## Ga₅PNAs₂Sb in Cm
OFR2 results
remark: doubtful: it includes the strain energy of another functional's geometry
energy of formation: -0.26 eV/atom

## PdTaTiHf in P4mm, (110) facet, 9.1 Å film
LDA results
remark: doubtful: it includes the strain energy of another functional's geometry
surface energy: 2.43 J/m2

## Ga₆PSb₅ in Pm, silicon atom occupying a gallium lattice site (site 2 of 6), 1 in 12
GAM results
density of states within about 0.4 eV of the Fermi level: 0.116 states/eV per atom

## BaSbSe₂F in P2₁/c, 2D slab, 1 layer
rVV10 results
remark: doubtful
hole mass (harmonic mean over directions): 0.615 m_e